First-principles data

[GGA-PBEsol] Rb3O4F [I4/mmm]: volume = 19.8 Å³/atom
[GGA-PBEsol] (1 1 1)-oriented RhIn₂ surface [Fm3̄m, #225], 14.5 Å thick film: surface energy = 0.96 J/m2
[BEEF-vdW] Sr₂AgPdNi₄Au₄ [C2, #5] (remark: doubtful: the average over energy may be far from the value at the Fermi level itself, and can even change the other way): density of states within about 0.4 eV of the Fermi level = 0.943 states/eV per atom
[GGA-PBEsol] Ba₃SrIn₄P₄ [I4mm, #107]: computed band gap = 0.00 eV
[r2SCAN+SOC] Ga₄Al₄N₅As₃ [Cm, #8], neutral Al vacancy (next to 2 N), 32-atom supercell: density of states within about 0.4 eV of the Fermi level = 0.156 states/eV per atom
[GGA-PBEsol] ZrTi₂V₆Mn₃ [Immm, #71]: density of states within about 0.4 eV of the Fermi level = 1.040 states/eV per atom, shear modulus (Hill average) = 50.83 GPa, Young's modulus (Hill average) = 139.8 GPa, highest zone-centre vibration of the computed cell = 305.9 cm⁻¹, energy of mixing from TiV2Mn and ZrV2Mn in the Immm structure = 3.284 meV/atom, Poisson's ratio (Hill average) = 0.376
[HSE] KZnP [P63/mmc], (11-20) surface, 8.1 Å film: mean distance to the nearest neighbour = 2.567 Å, distance between the film's outermost nuclei = 6.915 Å, shortest distance between two atoms = 2.199 Å
[GGA-PBEsol] Zn₆S₃Se₂Te [Cm, #8], neutral S vacancy (site 1 of 3), 36-atom supercell: computed widest gap near the Fermi level = 1.181 eV, computed gap between filled and empty levels = 1.181 eV